Crystal & Symmetry & Theory & Calculated band gap [eV] \\
\hline
LiTaS3 & R3c & HSE06 hybrid DFT & 1.60 \\